DFT results

| Compound | Theory | Remark | log10(k∞,max/s⁻¹) at 200 °C | log10(k∞,max/s⁻¹) at 300 °C | log10(k∞,max/s⁻¹) at 400 °C |
|---|---|---|---|---|---|
| gas-phase reaction Ti(NMe2)4 → Ti(NMe2)3 + NMe2 | a collision-limit estimate on r2SCAN-D4//PBE0-D3(BJ) | not checked against measurements | -15.9 | -9.7 | -5.3 |